## Co-Pt-Al compound Co2PtAl3 (space group No. 156)
SevenNet-0 (machine-learned potential) results
lowest zone-center optical phonon frequency (negative if imaginary): 49.40 1/cm

## GeZrO3 (space group No. 160)
DFT (LDA) results
lowest zone-center optical phonon frequency (negative if imaginary): 184.5 1/cm

## Y-Hf-Ni compound Y2Hf2Ni3 (space group No. 166)
SevenNet-0 (machine-learned potential) results
lowest zone-center optical phonon frequency (negative if imaginary): 76.94 1/cm

## CoRu8 (space group I4/mmm)
SevenNet-0 (machine-learned potential) results
lowest zone-center optical phonon frequency (negative if imaginary): -73.65 1/cm